Computed values

Formula & Space group & Case & Method & Remark & Result \\
\hline
BaRh2P2 & I4/mmm & - & DFT (PBEsol) & - & DOS within ~0.4 eV of E$_F$ 0.628 states/eV per atom \\
tetragonal Co$_4$Pt & #87 & (110) facet, film thickness 4.0 Å & PET-OMat-S (machine-learned potential) & - & E$_{surf}$ 2.54 J/m2 \\
rhombohedral Sc$_4$PtPd$_2$Zn & #166 & Ta$_{\mathrm{Sc}}$ (14-fold site), 1 in every 16 substituted & HSE06 hybrid DFT & - & DOS within ~0.4 eV of E$_F$ 0.531 states/eV per atom \\
orthorhombic ZnSiAsP & #24 & - & DFT (PBEsol) & - & average bond length from As to its 4 closest atoms 2.388 Å \\
Ge2N2O & Cm & Li substituting for Ge, 1 in 12 & r2SCAN+D3(BJ)-ATM & - & net spin magnetic moment per cell 3 μ_B; max. atomic spin moment m$_s$ 0.692 μ_B \\
tetragonal CuAuSn & #139 & - & HSE06 hybrid DFT & - & calculated band-gap energy 0.00 eV \\
BaPdGa6 & P4/mmm & Li substituting for Pd, 1 in 4 & HISS & - & DOS within ~0.4 eV of E$_F$ 0.236 states/eV per atom \\
full-Heusler MnCo$_2$Si & - & As$_{\mathrm{Si}}$, 1 in every 8 substituted & MVS & - & DOS within ~0.4 eV of E$_F$ 0.429 states/eV per atom; DOS spin polarization near E$_F$ 19.13 %; net spin magnetic moment per cell 41.31 μ_B; max. atomic spin moment m$_s$ 3.307 μ_B \\
As2Se3 & P-3m1 & sheet, 1 layer & DFT-LDA & - & electron affinity 4.81 eV \\
tetragonal Mg$_5$Y & #123 & (101) facet, film thickness 16.7 Å & HSE06 hybrid DFT & doubtful: it includes the strain energy of another functional's geometry & E$_{surf}$ 0.92 J/m2 \\
trigonal ZrRuP & #157 & V$_{\mathrm{Zr}}^{×}$, 27-atom supercell & r2SCAN meta-GGA & - & DOS within ~0.4 eV of E$_F$ 0.440 states/eV per atom \\
orthorhombic La$_5$YIn$_6$ & #71 & (010) facet, film thickness 7.7 Å & r2SCAN+D3(BJ)+SOC & - & calculated band-gap energy 0.00 eV \\
CoAg3Ti2Al2 & C222 & - & MACE-MPA-0 (machine-learned potential) & - & mean atomic volume 15.7 A^3/atom \\
Ni2In2Bi & P3m1 & - & HSE06 hybrid DFT & - & DOS within ~0.4 eV of E$_F$ 0.377 states/eV per atom \\
Cd2OS & P3m1 & - & r2SCAN meta-GGA & - & cell parameter a 3.858 Å; cell length c 6.356 Å \\
TaW2SnS8 & P3m1 & neutral Ta-on-W antisite (site 2 of 2), 36-atom cell & mBEEF & - & DOS within ~0.4 eV of E$_F$ 0.288 states/eV per atom \\
Al$_{5}$GaInP$_{7}$ & R3m, rhombohedral & neutral missing Al atom (site 4 of 5), 42 atoms/cell & DFT (PBEsol) & - & mean radial displacement of the defect's first coordination shell (positive outward) -0.132 Å; maximum atomic displacement in the host lattice 0.141 Å \\
hexagonal CrCo$_3$ & #194 & V$_{\mathrm{Co}}^{×}$, 24-atom supercell & DFT (PBEsol) & doubtful & mean radial displacement of the defect's first coordination shell (positive outward) -0.027 Å; maximum atomic displacement in the host lattice 0.066 Å \\
skippenite (Bi$_2$Se$_2$Te) & #166 & Li$_{\mathrm{Bi}}$, 1 in every 14 substituted & PET-OMat-S+D3(BJ) (machine-learned potential) & - & ΔE$_{sub}$ -0.40 eV \\
Ge$_3$C & - & (11$\bar{2}$0)-oriented film, approximately 7 Å thick, {110} in cubic notation, with tin replacing the outermost germanium & HSE06 hybrid DFT & - & calculated band-gap energy 0.00 eV \\
GaAlNP & Cm & neutral N vacancy (site 1 of 3), 36-atom cell, from the pure elements & r2SCAN+rVV10 & - & E$_f$ 4.02 eV \\
Ba2VS4 & P21/m & - & HSE12 & - & DOS within ~0.4 eV of E$_F$ 0.000 states/eV per atom; max. atomic spin moment m$_s$ 0.950 μ_B \\
tetragonal Nb$_2$Pt$_9$Au & #123 & V$_{\mathrm{Pt}}^{×}$ (site 1 of 4), 24-atom supercell & DFT (PBEsol) & - & DOS within ~0.4 eV of E$_F$ 0.537 states/eV per atom \\
hexagonal VNiGa & #194 & (11$\bar{2}$0) facet, film thickness 8.2 Å & DFT-LDA & - & electron work function 5.14 eV \\